First-principles data

r²SCAN run on AlZn2Ti5 (I4/mmm, no. 139) finished: single-crystal elastic constant C11 = 166 GPa, single-crystal elastic constant C12 = 89.3 GPa, single-crystal elastic constant C13 = 89.6 GPa, single-crystal elastic constant C33 = 155 GPa, single-crystal elastic constant C44 = 105 GPa, single-crystal elastic constant C66 = 87.5 GPa
r²SCAN+rVV10 shifted to the HSE06 gap run on C11H16Cl3N5Pd (P-1) finished: n∞ = 1.78, ε_inf = 3.19, 589 nm refractive index = 1.82, Δn(λ → ∞) = 0.303, birefringence at 589 nm = 0.333, Abbe number = 29